Calculated properties

PuCeK2S4 (space group P2/m); r²SCAN+rVV10; magnetic polarization J: 0.053 T
GaNi8 (space group I4/mmm); DFT-r2SCAN; K0: 211 GPa
DyAsSe (space group Pnma); DFT-r2SCAN; K0: 82 GPa
TiU2S5 (space group Pnma); DFT-r2SCAN; electronic density of states N(EF) with SO coupling: 0.37 per eV per atom